Q: What does HSE06 hybrid DFT give for the Ga<sub>Si</sub> defect (next to 1 C) in Si<sub>6</sub>CGe<sub>5</sub> (C222) (substituted fraction x = 1/12)?
A: The calculated highest occupied to lowest unoccupied eigenvalue gap is 0.000 eV.

Q: What does rev-vdW-DF2 give for the (11-20) facet of ordered In<sub>0.5</sub>Ga<sub>0.5</sub>P (P3m1) (8.0 Å thin film) (remark: doubtful: it includes the strain energy of another functional's geometry)?
A: The E<sub>surf</sub> is 0.7 J/m2.

Task: estimate the r2SCAN meta-GGA result for the Ge<sub>Si</sub> defect in Nb<sub>2</sub>MnSi<sub>2</sub> (P4/mbm) (substituted fraction x = 1/12) (remark: not the ground state).
Answer: energy of substitution 0.6 eV

Q: What does mBEEF give for Nb4MnFe3 (Im-3m)?
A: The calculated energy gap is 0.0 eV.

Q: What does r2SCAN+SOC give for IrPt (I41/amd)?
A: The DOS within ~0.2 eV of E<sub>F</sub> is 1.097 states/eV per atom and the mean carrier speed at the Fermi energy is 4.053 10⁵ m/s.

Task: estimate the DFT (PBEsol) result for the (10-11) facet of AlB2-type chromium diboride (5.8 Å thin film).
Answer: magnetic moment per atom 0.0 μB per atom

Q: What does DFT (PBEsol) give for In substituting for Si in TiIrCoSi (F-43m) (1 in 8) (remark: not the ground state)?
A: The DOS within ~0.4 eV of E<sub>F</sub> is 0.484 states/eV per atom, the spin polarisation of the electronic states near the Fermi level is 9.54 %, the total spin magnetic moment of the cell is 14.98 Bohr magnetons and the maximum local spin moment is 1.412 Bohr magnetons.

Q: What does HSE06 hybrid DFT give for Cd substituting for Cu (site 3 of 3) in Cu5Si2S7 (P1) (1 in 10)?
A: The energy of substitution is -1.0 eV.

Q: What does r2SCAN meta-GGA give for the Vac<sub>Al</sub><sup>0</sup> defect in GaAl<sub>2</sub>As<sub>2</sub>Sb (Imm2) (30-atom supercell, referenced to the pure elements)?
A: The ΔE<sub>f</sub> is 3.9 eV.

Q: What does r2SCAN-L give for Y<sub>6</sub>PdBi<sub>2</sub> (P31m)?
A: The DOS within ~0.4 eV of E<sub>F</sub> is 1.208 states/eV per atom.

Q: What does MACE-MPA-0 (machine-learned potential) give for ordered NiGe<sub>0.5</sub>Si<sub>0.5</sub> (Pmc2<sub>1</sub>)?
A: The atomic volume is 13 Å3/atom.

Q: What does r2SCAN+D3(BJ)-ATM give for the (100) surface of Nb2TiVO8 (Cmmm) (9.9 Å film) (remark: doubtful: it includes the strain energy of another functional's geometry)?
A: The E<sub>surf</sub> is 1.3 J/m2.

Q: What does rVV10 give for ordered MoSe<sub>1.25</sub>Te<sub>0.75</sub> (Pm)?
A: The calculated widest band gap in the vicinity of the Fermi level is 0.676 eV and the calculated highest occupied to lowest unoccupied eigenvalue gap is 0.676 eV.

Q: What does PET-OMat-S (machine-learned potential) give for the Cd<sub>In</sub> defect in InGaNAs (P3m1) (substituted fraction x = 1/9)?
A: The energy of substitution is 0.6 eV.

Task: estimate the HISS result for the In<sub>Ag</sub> defect (site 1 of 2) in AuAg<sub>2</sub>Sn (I-4m2) (substituted fraction x = 1/16).
Answer: DOS within ~0.4 eV of E<sub>F</sub> 0.274 states/eV per atom

Task: estimate the SG4 result for Zr substituting for Y (10-fold site) in Y3Pd2 (R-3) (1 in 18) (remark: doubtful: it includes the strain energy of another functional's geometry).
Answer: energy of substitution 0.6 eV

Task: estimate the DFT (PBEsol) result for Hg<sub>2</sub>Zn<sub>3</sub>S<sub>4</sub>Se (Cm).
Answer: lowest optical phonon frequency at Γ (imaginary shown as negative) 27.49 cm^-1

Task: estimate the r2SCAN+rVV10 result for the (10-10) facet of HfNi<sub>3</sub>Ge<sub>2</sub> (P6<sub>3</sub>/mmc) (7.0 Å thin film).
Answer: DOS within ~0.2 eV of E<sub>F</sub> 0.615 states/eV per atom

Task: estimate the HSE06 hybrid DFT result for the Al<sub>Ta</sub> defect in TaB<sub>2</sub> (tantalum diboride) (P-3m1) (substituted fraction x = 1/18) (remark: doubtful: it includes the strain energy of another functional's geometry).
Answer: energy of substitution 2.2 eV

Task: estimate the r2SCAN meta-GGA result for V substituting for Ru in Ca6RuO8 (Fm-3m) (1 in 4).
Answer: unit cell dimension a 9.418 Å, avg. dopant–NN distance (6 neighbors) 1.964 Å and change in cell volume per atom -0.220 %

Q: What does HSE06 hybrid DFT give for the (0 0 1) facet of V<sub>3</sub>Cu<sub>2</sub> (I4/mmm) (13.7 Å thin film)?
A: The DOS within ~0.2 eV of E<sub>F</sub> is 0.625 states/eV per atom.

Task: estimate the DFT (PBEsol) result for NiCr2Te4 (I41/amd).
Answer: unit cell dimension a 7.686 Å and lattice constant c 10.87 Å

Task: estimate the r2SCAN+D3(BJ) result for TaSe<sub>2</sub> (tantalum diselenide) (P-6m2).
Answer: unit cell dimension a 3.449 Å and lattice constant c 25.66 Å
Experimentally, it has a = 3.43, c = 25.55 Å (4H(a)).

Q: What does HISS give for the (1 1 0) facet of CsClF (I4/mmm) (12.0 Å thin film)?
A: The calculated min. direct gap is 5.835 eV.